Calculated properties

According to full matrix elements in PBEsol, on HSE06's bands, ZnBeSe2 [I-42d] has a full-matrix-element hole mobility of 90 cm²/Vs. According to full matrix elements in PBEsol, on HSE06's bands, Al2Cu2TeSe3 [C2, no. 5] has a full-matrix-element hole mobility of 150 cm²/Vs. At the full matrix elements in PBEsol, on HSE06's bands level, MgAl2Te4 [I-4] shows a full-matrix-element hole mobility of 49 cm²/Vs. According to full matrix elements in PBEsol, on HSE06's bands, Zn2SnS4 [I-42m] has a full-matrix-element hole mobility of 26 cm²/Vs. According to full matrix elements in PBEsol, on HSE06's bands, ilmenite CdSnO3 [R-3] (carriers: holes) has a full-matrix-element hole mobility of 2 cm²/Vs. At the full matrix elements in PBEsol, on HSE06's bands level, AlGa2N3 [Imm2, no. 44] shows a full-matrix-element hole mobility of 47 cm²/Vs. At the full matrix elements in PBEsol, on HSE06's bands level, ordered Cd0.25Zn0.75S [P-43m, no. 215] shows a full-matrix-element hole mobility of 37 cm²/Vs. According to full matrix elements in PBEsol, on HSE06's bands, zinc-blende AlP [F-43m] has a full-matrix-element hole mobility of 100 cm²/Vs. At the full matrix elements in PBEsol, on HSE06's bands level, CdI2-type SiS2 [P-3m1] shows a full-matrix-element hole mobility of 33 cm²/Vs. According to full matrix elements in PBEsol, on HSE06's bands, ZnMg2P2 [P3m1, no. 156] has a full-matrix-element hole mobility of 76 cm²/Vs.